Calculated properties

monoclinic Hf₂NiIr in P2₁/m was studied in r2SCAN, where its free-carrier plasma energy without interband screening equals 3.78 eV, its minimum unscreened plasma energy over polarizations equals 3.24 eV, its lowest plasmon energy equals 16.03 eV, its −ε1/ε2 at 633 nm equals 0.10, its solar absorptivity of the opaque material equals 41 % and its VLT (10 nm film) equals 23 %.
Within r2SCAN, orthorhombic YZr₂Zn in Immm is found to have a free-carrier plasma energy without interband screening of 3.59 eV, a minimum unscreened plasma energy over polarizations of 2.81 eV, a lowest plasmon energy of 14.71 eV, a −ε1/ε2 at 633 nm of 0.02, a solar absorptivity of the opaque material of 41 % and a VLT (10 nm film) of 21 %.